Calculated properties

crystal  symmetry  functional  volume [Å³/atom]
Ti4InSbN2  P-6m2, no. 187  MACE-MPA-0 (machine-learned potential)  15